Simulation summary

Q: What does r2SCAN+rVV10 give for atomic N adsorbed on GaN(10-10), with one NH2 on each top Ga and one H on each top N (adsorbate surface density 1.01 × 10¹⁸ m⁻²) (remark: not checked against measurements; at best metastable, as a reacted form is lower in r2SCAN+rVV10)?
A: The adsorption energy, defined as E(adsorbate/surface) − E(surface) − E(free adsorbate) is -1.26 eV and the binding energy relative to ½ N₂ (negative = more stable than ½ N₂) is 3.54 eV.

Task: estimate the r2SCAN+rVV10//rev-vdW-DF2 result for atomic Br adsorbed on Al-terminated γ-TiAl(110) precovered with 7.3 Br per nm² (supercell area of 1.37 nm²) (remark: the same calculation in rev-vdW-DF2 missed its lab check on clean surfaces; the surface itself rearranges; an adsorbed state may be short-lived; the layer has a lower arrangement that the search missed; may include a further rebuilding of the surface; the slab's lower magnetic state isn't used).
Answer: energy of adsorption (negative = exothermic) -3.34 eV

Task: estimate the r2SCAN+rVV10//rev-vdW-DF2 result for SiH₂Cl₂ on Si-terminated MnP-type RhSi(011) (cell axes b < a < c) pre-covered with 10.1 F/nm² (supercell area of 1.58 nm²) (remark: the same calculation in rev-vdW-DF2 missed its lab check on clean surfaces; the surface itself rearranges; the layer rearranges into a lower form than its reference; the layer has a lower arrangement that the search missed; may include a further rebuilding of the surface).
Answer: energy of adsorption (negative = exothermic) -0.51 eV

Task: estimate the r2SCAN+rVV10 result for OH on unpassivated, bare Ni(100) (1.04 intact molecules per nm²) (remark: this method missed its lab check).
Answer: adsorption energy, defined as E(adsorbate/surface) − E(surface) − E(free adsorbate) -4.05 eV

Task: estimate the r2SCAN+rVV10//rev-vdW-DF2 result for HMe-amd adsorbed on Ni/Si-terminated NiSi(010) (axes b < a < c) (HMe-amd: N,N'-dimethylacetamidine) (remark: the same calculation in rev-vdW-DF2 missed its lab check).
Answer: energy of adsorption (negative = exothermic) -2.72 eV and formation energy referenced to gas-phase CH₄, NH₃ and H₂ 2.43 eV

Task: estimate the RPBE//rev-vdW-DF2 result for SiCl₄(ads) on TiSi₂(111) (C54 phase, Si-terminated, precovered with CH₃CH(CH₃)O at 3.7 × 10¹⁴ cm⁻²) (supercell area of 1.36 nm²) (remark: the same calculation in rev-vdW-DF2 missed its lab check on clean surfaces; the surface itself rearranges).
Answer: energy of adsorption (negative = exothermic) 0.24 eV and shift in adsorption energy vs. the clean surface (positive if weaker) 0.02 eV

Task: estimate the rev-vdW-DF2 result for AlCl3 adsorbed on Al/Cu-terminated θ-CuAl2(101) (remark: this method missed its lab check).
Answer: energy of adsorption (negative = exothermic) -1.56 eV and formation energy referenced to solid Al and gas-phase HCl and H₂ -4.56 eV

Task: estimate the RPBE//rev-vdW-DF2 result for AlH(CH₃)₂ on NiAl(110) with mixed Al/Ni termination and a Me-amd precoverage of 3.0 per nm² (1.64 nm² cell, Me-amd: N,N'-dimethylacetamidinate) (remark: the same calculation in rev-vdW-DF2 missed its lab check on clean surfaces).
Answer: energy of adsorption (negative = exothermic) 1.47 eV

Task: estimate the HSE06-D3//r2SCAN+rVV10 result for SiH3(NiPr2) adsorbed on Si0.5Ge0.5(100), with OH on each dimer's Si and H on its Ge, on alternate sides of the row (coverage 0.82 per nm², intact) (remark: not checked against measurements; one random arrangement of the alloy).
Answer: adsorption energy, defined as E(adsorbate/surface) − E(surface) − E(free adsorbate) -0.81 eV

Q: What does RPBE-D3//r2SCAN+rVV10 give for N₂H₄ on the 2×1 reconstructed Ge(100) surface terminated by one Cl per dimer atom (0.78 intact molecules per nm²) (remark: not checked against measurements)?
A: The adsorption energy, defined as E(adsorbate/surface) − E(surface) − E(free adsorbate) is -0.46 eV.

Q: What does optB88-vdW//rev-vdW-DF2 give for adsorbed I atom on CH₃-precovered Ru(0001), CH₃ precoverage 5.9 × 10¹⁴ cm⁻² (supercell area of 1.02 nm²) (remark: the same calculation in rev-vdW-DF2 missed its lab check on clean surfaces)?
A: The energy of adsorption (negative = exothermic) is -3.52 eV and the shift in adsorption energy vs. the clean surface (positive if weaker) is 0.09 eV.

Q: What does optB88-vdW//rev-vdW-DF2 give for Co(acac)2 adsorbed on Si-terminated CoSi2(111) precovered with 2.7 N(CH3)2 per nm² (1.49 nm² cell, acac: acetylacetonate) (remark: the same calculation in rev-vdW-DF2 missed its lab check on clean surfaces)?
A: The energy of adsorption (negative = exothermic) is -1.89 eV and the shift in adsorption energy vs. the clean surface (positive if weaker) is 0.10 eV.

Task: estimate the optB88-vdW//rev-vdW-DF2 result for atomic Cl adsorbed on Si-terminated NiSi2(111) precovered with 5.2 CH2CHCH2 per nm² (1.15 nm² cell) (remark: the same calculation in rev-vdW-DF2 missed its lab check on clean surfaces; the surface itself rearranges; the layer has a lower arrangement that the search missed; the search may have missed a lower arrangement of the layer).
Answer: energy of adsorption (negative = exothermic) -3.60 eV and shift in adsorption energy vs. the clean surface (positive if weaker) -0.04 eV

Task: estimate the r2SCAN+rVV10 result for NH₂ on the 0.25 ML fcc-O (2×2) precovered Pt(111) surface (0.94 intact molecules per nm²) (remark: not checked against measurements).
Answer: adsorption energy, defined as E(adsorbate/surface) − E(surface) − E(free adsorbate) -2.30 eV

Task: estimate the r2SCAN+rVV10//rev-vdW-DF2 result for NbCl₅ on N(CH₃)₂-covered, Si-terminated NbSi₂(10-12) (N(CH₃)₂ coverage 3.3 nm⁻²) (supercell area of 1.53 nm²) (remark: the same calculation in rev-vdW-DF2 missed its lab check on clean surfaces; the layer rearranges into a higher form than its reference, and a lower one may exist; the search may have missed a lower arrangement of the layer).
Answer: energy of adsorption (negative = exothermic) -1.68 eV

Task: estimate the rev-vdW-DF2//r2SCAN+rVV10 result for Hf(NEtMe)4 adsorbed on bare hexagonal La2O3(0001) (0.83 intact molecules per nm²) (remark: not checked against measurements).
Answer: adsorption energy, defined as E(adsorbate/surface) − E(surface) − E(free adsorbate) -2.15 eV